First-principles data

* NaCa2AsTe4 (space group Cm): DFT-r2SCAN net magnetic moment μ 0.0 μB per atom
* Tl2PtTiSe4 (space group I4/mcm, No. 140): r2SCAN+rVV10 volume per atom 26 Å3/atom
* AlB2 (space group P6/mmm): DFT (LDA) TDDFT absorption depth at 30.4 nm 93.6 nm, TDDFT absorption depth at 58.4 nm 11.1 nm, reflectance at a wavelength of 30.4 nm from time-dependent density functional theory 0.72 %, reflectance at a wavelength of 58.4 nm from time-dependent density functional theory 34.9 %
* In2SeS (space group R3m): DFT-r2SCAN electron band mass 0.15 m_0
* CuIn2 (space group Cmce, No. 64): DFT-r2SCAN volume per atom 20 Å3/atom
* Cs2TlBiBr6 (space group Fm-3m): r2SCAN+rVV10, averaged at 300 K average effective mass of holes 0.16 m_0
* Sr3Ag4Te (space group R-3m, No. 166): r2SCAN+rVV10 mass per unit volume 5.91 g/cc, decomposition energy ΔEd (compound minus competing phases) 38 meV atom⁻¹, atomisation energy per atom 3.30 eV per atom, density of states at the Fermi level 0.37 per eV per atom
* Sc6TlPbC2 (space group Fm-3m, No. 225): anisotropic Eliashberg theory in r2SCAN anisotropic Migdal–Eliashberg critical temperature Tc calculated with r²SCAN 0.0 K
* rhombohedral LiNbO3 (space group R3c, No. 161): r2SCAN+D4 net magnetic moment μ 0.0 μB per atom
* Na2Cu2ZrS4 (space group C2/m, No. 12): r2SCAN+rVV10 mass per unit volume 3.98 g/cc, decomposition energy ΔEd (compound minus competing phases) -2 meV atom⁻¹, atomisation energy per atom 4.43 eV per atom
* Zr2OsPtSb2 (space group P-4m2, No. 115): DFT-HSE06 calculated energy gap 1.4 eV
* BiOF (space group R-3m, No. 166): DFT-r2SCAN net magnetic moment μ 0.0 μB per atom
* YRh5 (space group P6/mmm): DFT-r2SCAN mass per unit volume 10.04 g/cc, decomposition energy ΔEd (compound minus competing phases) 79 meV atom⁻¹, atomisation energy per atom 5.54 eV per atom, density of states at the Fermi level 1.16 per eV per atom
* Co3Cu2Be2Al2 (space group I4/mmm, No. 139): DFT-PBEsol heat of formation -0.4 eV per atom
* Pt5PbSi (space group P4/mmm): DFT-r2SCAN r2SCAN logarithmically averaged phonon energy ħω_log 9.5 meV, λ × mean-squared phonon energy 32 meV²
* CaPd2Zn3 (space group P6/mmm, No. 191): phonons alone in PBEsol, at 300 K electron MFP at 300 K 12.0 nm